DD-RSH-CAM predicts that Ir_{Al} in ordered In0.25Al0.75P in P-43m (alloy with ordered site occupancies) has an E_ZPL (electron capture, initial charge +1) of 1.65 eV, a Franck–Condon shift for electron capture at charge +1 of 0.16 eV, a mean phonon energy ħω for electron capture at q = +1 of 35 meV, a S (Huang–Rhys, lower bound) for e⁻ capture at q = +1 of 4.5, a classical nonradiative multiphonon (NMP) barrier for electron capture in charge state +1 of 3.43 eV and a free-to-bound emission peak (radiative electron capture, initial q = +1) of 1.49 eV.

ωB97X-D3(BJ) predicts that the transition state of the gas-phase reaction MoH2Cp2 + Si(NH2)(OSiH3)3 → MoH(NH2)Cp2 + SiH(OSiH3)3 (singlet path; second reactant: a molecular model of an amino group on oxide; surface modeled: silicon oxynitride) has an abs(ν_imag) of 136 1/cm, a Mo–Si bond length (additional bond between the reactants) of 3.00 Å, a Mayer bond order of the additional Mo–Si bond between the two reactants of 0.22 and a Hirshfeld partial charge summed over the first reactant's atoms of 0.31 e.

r²SCAN predicts that W diffusion along the Σ3 (111)[1-10] symmetric tilt grain boundary in fcc Rh (remark: this method missed its lab check) has a ΔE_seg (reference: most stable solute site in bulk Rh, negative = segregation favored) of -0.06 eV.

r²SCAN gives (V_O + Cl) near the interface of GaN(0001) with overlying Al2SiO5 (Al2SiO5/GaN interface #1 (Ga-polar, (0001)), 0.8 Å on the amorphous Al2SiO5 side) (remark: one site in one model; a lower structure may be missing; not checked against measurements) a passivation energy ΔE_pass w.r.t. molecular Cl2 at EF − E_VBM = Eg/2 in GaN (< 0 if exothermic) of -1.69 eV and a passivation energy ΔE_pass with HCl as precursor and 1/2 H2 as by-product (negative = exothermic), EF at midgap of GaN of -0.72 eV.